Formula  Space group  Functional  ΔHf [eV atom⁻¹]  experiment
K4Au2Te  Cmmm  r2SCAN  -0.65  -
GdCrS3  Pnma  PBE  -1.40  -
Na₃O₄V  No. 218  r2SCAN  -2.29  Na3O4V (phase not stated): formation enthalpy = -420.2 kcal/mol, or -2.278 eV/atom (298 K)
NbRe₂Zr  No. 225  r2SCAN  -0.30  -
Mn₂O₁₂S₃  No. 148  r2SCAN  -1.59  Mn2O12S3 (phase not stated): formation enthalpy = -635 kcal/mol (298 K)
GaLuO₅Zn₂  No. 194  r2SCAN  -2.37  -
La₂Lu₃Pb₃  No. 193  r2SCAN  -0.58  -
Be₄NaP₄Sc  No. 164  r2SCAN  -0.71  -
CeMn₂Si₂  No. 139  r2SCAN  -0.61  -
In₂Mg₂Te₅  No. 4  PBE  -0.57  -
Cs₁₂Fe₂Mo₃O₁₈  No. 8  r2SCAN+U  -1.94  -
CsI  I4/mmm  PBE  -1.52  CsI (B2, Pm-3m): formation enthalpy = -1.796 eV/atom (298.15 K)